DFT results

ruthenium (Ru) in P63/mmc, no. 194, Mo_Ru + H_i defect complex, separated by 4.51 Å, 1 host atom adjacent to both, 6 Ru around H, 96-site supercell by r2SCAN => nearest H–Ru separation 1.91 angstrom